Simulation summary

cubic Y2Mo2O7 (Fd-3m) / r²SCAN / ΔH_f -2.91 eV/atom
monoclinic CaIn2F8 (C2/m) / HSE06 / calculated smallest direct band-gap energy E_g,dir 6.75 eV